{"compound": "gas-phase ion-pair formation e⁻ + ZnCl(iPr-amd) → ZnCl⁻ + iPr-amd⁺ (rearranged) + e⁻", "system": "iPr-amd: N,N'-diisopropylacetamidinato", "method": "PBE0-D3(BJ)//ωB97X-D3(BJ)", "remark": "not checked against measurements", "Eth (thermochemical, 0 K) [eV]": 7.20}
{"compound": "the gas-phase dissociative electron attachment e⁻ + AlH2(NEt2) → AlH2⁻ + NEt2", "method": "B2GP-PLYP-D3(BJ)//ωB97X-D3(BJ)", "remark": "not checked against measurements", "Eth (thermochemical, 0 K) [eV]": 3.10}
{"compound": "gas-phase dissociative electron attachment e⁻ + AcOMe → CH3OC(O)CH2⁻ + H", "system": "parent molecule: methyl acetate", "method": "r²SCAN-D4//ωB97X-D3(BJ)", "remark": "not checked against measurements", "Eth (thermochemical, 0 K) [eV]": 2.46}
{"compound": "gas-phase negative ion formation via e⁻ + SF4Br → SF4 + Br⁻", "method": "CCSD(T)//ωB97X-D3(BJ)", "remark": "not checked against measurements; a species has a lower, rearranged form; the neutral has a lower form", "Eth (thermochemical, 0 K) [eV]": -4.13}
{"compound": "gas-phase dissociative ionization e⁻ + SiMe(NHMe) → SiMe + NHMe⁺ (rearranged) + 2 e⁻", "method": "B2GP-PLYP-D3(BJ)//ωB97X-D3(BJ)", "remark": "not checked against measurements", "Eth (thermochemical, 0 K) [eV]": 10.24}
{"compound": "gas-phase dissociative electron attachment e⁻ + Al(CH2SiMe3)Cl2 → AlCl2 + CH2SiMe3⁻", "method": "PBE0-D3(BJ)//ωB97X-D3(BJ)", "remark": "not checked against measurements", "Eth (thermochemical, 0 K) [eV]": 2.82}
{"compound": "H-loss channel forming SnH(CF3)⁻ in DEA to gaseous SnH2(CF3)", "method": "B2GP-PLYP-D3(BJ)//ωB97X-D3(BJ)", "remark": "not checked against measurements", "Eth (thermochemical, 0 K) [eV]": 0.08}
{"compound": "the gas-phase ion-pair formation e⁻ + ZnMe(NCO) → ZnMe⁺ + NCO⁻ + e⁻", "method": "PBE0-D3(BJ)//ωB97X-D3(BJ)", "remark": "not checked against measurements", "Eth (thermochemical, 0 K) [eV]": 8.42}
{"compound": "gas-phase electron-impact dissociative ionization Ta(SH)5 + e⁻ → SH⁺ + Ta(SH)4 + 2e⁻", "method": "B2GP-PLYP-D3(BJ)//ωB97X-D3(BJ)", "remark": "not checked against measurements", "Eth (thermochemical, 0 K) [eV]": 12.98}
{"compound": "gas-phase dissociative ionization e⁻ + AlMe2(OEt) → AlMe(OEt)⁺ + CH3 + 2 e⁻", "method": "CCSD(T)//ωB97X-D3(BJ)", "remark": "not checked against measurements", "Eth (thermochemical, 0 K) [eV]": 9.84}
{"compound": "the gas-phase dissociative electron attachment e⁻ + P(NMe2)3 → P(NMe2)2⁻ + NMe2", "method": "B2GP-PLYP-D3(BJ)//ωB97X-D3(BJ)", "remark": "not checked against measurements", "Eth (thermochemical, 0 K) [eV]": 2.39}
{"compound": "gas-phase dissociative electron attachment e⁻ + Ir(cod) → Ir⁻ + cod", "system": "cod: 1,5-cyclooctadiene", "method": "B2GP-PLYP-D3(BJ)//ωB97X-D3(BJ)", "remark": "not checked against measurements", "Eth (thermochemical, 0 K) [eV]": 2.02}
{"compound": "ionizing collision of an electron with a free OsO2F molecule producing OsOF + O⁺ + 2e", "method": "ωB97M-V//ωB97X-D3(BJ)", "remark": "not checked against measurements", "Eth (thermochemical, 0 K) [eV]": 19.57}
{"compound": "gas-phase dissociative ionization e⁻ + PdCl2(PMe3) → PdCl2 + PMe3⁺ + 2 e⁻", "method": "PBE0-D3(BJ)//ωB97X-D3(BJ)", "remark": "not checked against measurements", "Eth (thermochemical, 0 K) [eV]": 10.65}
{"compound": "gas-phase ion-pair formation e⁻ + GaMe2I → GaMe2⁺ + I⁻ + e⁻", "method": "CCSD(T)//ωB97X-D3(BJ)", "remark": "not checked against measurements", "Eth (thermochemical, 0 K) [eV]": 6.43}
{"compound": "dipolar dissociation (DD) channel e⁻ + GaH(NH2) → H⁻ + [Ga(NH2)]⁺ + e⁻ (gas phase)", "method": "CCSD(T)//ωB97X-D3(BJ)", "remark": "not checked against measurements", "Eth (thermochemical, 0 K) [eV]": 9.15}
{"compound": "gas-phase dissociative ionization e⁻ + GeH3(iPr) → GeH2(iPr) + H⁺ + 2 e⁻", "method": "PBE0-D3(BJ)//ωB97X-D3(BJ)", "remark": "not checked against measurements", "Eth (thermochemical, 0 K) [eV]": 17.09}
{"compound": "ionizing collision of an electron with a free CF3OCF3 molecule producing CF3OCF2 + F⁺ + 2e", "system": "parent molecule: bis(trifluoromethyl) ether", "method": "PBE0-D3(BJ)//ωB97X-D3(BJ)", "Eth (thermochemical, 0 K) [eV]": 22.65}
{"compound": "the gas-phase ion-pair formation e⁻ + TiCl3(OiPr) → TiCl3⁻ + OiPr⁺ (rearranged) + e⁻", "method": "PBE0-D3(BJ)//ωB97X-D3(BJ)", "remark": "not checked against measurements", "Eth (thermochemical, 0 K) [eV]": 7.64}
{"compound": "gas-phase dissociative ionization e⁻ + GaF3(thf) → GaF3 + THF⁺ + 2 e⁻", "system": "thf: tetrahydrofuran", "method": "B2GP-PLYP-D3(BJ)//ωB97X-D3(BJ)", "remark": "not checked against measurements", "Eth (thermochemical, 0 K) [eV]": 10.82}
{"compound": "dipolar dissociation (DD) channel e⁻ + CrO2Cl → Cl⁻ + [CrO2]⁺ + e⁻ (gas phase)", "method": "PBE0-D3(BJ)//ωB97X-D3(BJ)", "remark": "not checked against measurements; the double hybrid and the other functionals disagree", "Eth (thermochemical, 0 K) [eV]": 9.90}
{"compound": "ionizing collision of an electron with a free ZrOCl2 molecule producing ZrCl2 + O⁺ + 2e", "method": "B2GP-PLYP-D3(BJ)//ωB97X-D3(BJ)", "remark": "not checked against measurements", "Eth (thermochemical, 0 K) [eV]": 21.34}
{"compound": "the gas-phase ion-pair formation e⁻ + SFCl → SCl⁺ + F⁻ + e⁻", "method": "PBE0-D3(BJ)//ωB97X-D3(BJ)", "remark": "not checked against measurements", "Eth (thermochemical, 0 K) [eV]": 9.74}
{"compound": "gas-phase ion-pair formation e⁻ + Ru(EtCp)Et(CO) → Ru(EtCp)Et⁻ + CO⁺ + e⁻", "method": "ωB97M-V//ωB97X-D3(BJ)", "remark": "not checked against measurements", "Eth (thermochemical, 0 K) [eV]": 15.83}
{"compound": "the gas-phase dissociative ionization e⁻ + MnOBr2 → MnOBr⁺ (rearranged) + Br + 2 e⁻", "method": "ωB97M-V//ωB97X-D3(BJ)", "remark": "not checked against measurements", "Eth (thermochemical, 0 K) [eV]": 11.51}
{"compound": "gas-phase dissociative ionization e⁻ + SbH2(iPr) → SbH2 + iPr⁺ + 2 e⁻", "method": "r²SCAN-D4//ωB97X-D3(BJ)", "remark": "not checked against measurements", "Eth (thermochemical, 0 K) [eV]": 9.28}
{"compound": "the gas-phase dissociative ionization e⁻ + Al(SiH3)Cl → Al(SiH3) + Cl⁺ + 2 e⁻", "method": "r²SCAN-D4//ωB97X-D3(BJ)", "remark": "not checked against measurements", "Eth (thermochemical, 0 K) [eV]": 17.15}
{"compound": "gas-phase negative ion formation via e⁻ + Si(O)H2 → SiH2 + O⁻", "method": "ωB97M-V//ωB97X-D3(BJ)", "remark": "not checked against measurements", "Eth (thermochemical, 0 K) [eV]": 4.72}
{"compound": "dipolar dissociation (DD) channel e⁻ + SnH(OH)2 → H⁻ + [Sn(OH)2]⁺ + e⁻ (gas phase)", "method": "ωB97M-V//ωB97X-D3(BJ)", "remark": "not checked against measurements", "Eth (thermochemical, 0 K) [eV]": 9.62}
{"compound": "gas-phase dissociative ionization e⁻ + GeCl3(OMe) → GeCl2(OMe)⁺ + Cl + 2 e⁻", "method": "B2GP-PLYP-D3(BJ)//ωB97X-D3(BJ)", "remark": "not checked against measurements", "Eth (thermochemical, 0 K) [eV]": 11.83}
{"compound": "gas-phase dissociative ionization e⁻ + c-C4H2F4 → C4H2F3 (SMILES F[C]1C=CC1(F)F) + F⁺ + 2 e⁻", "system": "parent molecule: 3,3,4,4-tetrafluorocyclobutene", "method": "CCSD(T)//ωB97X-D3(BJ)", "Eth (thermochemical, 0 K) [eV]": 22.25}
{"compound": "gas-phase electron-impact dissociative ionization e + HfH2Cl → HfH2⁺ + Cl + 2e", "method": "CCSD(T)//ωB97X-D3(BJ)", "remark": "not checked against measurements", "Eth (thermochemical, 0 K) [eV]": 12.46}